Calculated properties

According to the study of adsorption in HSE06+D4 (starting from r²SCAN+rVV10's structures), the (100) Cu2ReCl6 surface (Pnn2, no. 34) (slab: large) has an E_ads of CO (HSE06+D4) of -0.79 eV.
According to r²SCAN+rVV10, Zr2Sn2SbTe (P4/nmm, no. 129) has a calculated VBM–CBM gap of 0.00 eV.
According to r²SCAN+rVV10, CaEu2As4 (Fdd2, no. 43) has a total magnetic moment per atom of 2.00 μ_B/atom.
According to r²SCAN+D4, As3Se4 (C2/m, no. 12) has a volumetric mass density of 5.51 g cm⁻³, an energy above the convex hull of competing phases of 131 meV/atom and a N(E_F) of 0.23 per eV per atom.